Computed values

At the HSE06 level, Mo3Ir2Cu3 [R32, No. 155] shows a DOS within ~0.4 eV of EF of 0.508 states/eV per atom.